Calculated properties

formula & case & functional & remark & free energy of adsorption with harmonic vibrational contributions at 200 °C and 10 Pa [eV] & free energy of adsorption with harmonic vibrational contributions at 300 °C and 10 Pa [eV] & free energy of adsorption with harmonic vibrational contributions at 400 °C and 10 Pa [eV] \\
\hline
cyclo-C(CH$_{2}$CH$_{3}$)CH$_{2}$CH$_{2}$CHCHCH_ads at the Mo(110) surface & - & rev-vdW-DF2 & this method missed its lab check on binding energies & -1.35 & -1.04 & -0.74 \\
Hdmpd adsorbed on Ru(10-11) & Hdmpd: 2,4-dimethyl-1,3-pentadiene & RPBE//rev-vdW-DF2 & the same calculation in rev-vdW-DF2 missed its lab check on binding energies & 0.64 & 0.95 & 1.26 \\
Si$_{3}$H$_{8}$ adsorbed on C49 TiSi$_{2}$(021) with Si termination (a < c < b setting) & - & optB88-vdW//rev-vdW-DF2 & the same calculation in rev-vdW-DF2 missed its lab check on binding energies; an adsorbate has partly split & 0.53 & 0.82 & 1.10 \\
SiF3I adsorbed on Si-terminated tetragonal MoSi2(112) & - & optB88-vdW//rev-vdW-DF2 & the same calculation in rev-vdW-DF2 missed its lab check on binding energies & 0.76 & 1.00 & 1.24 \\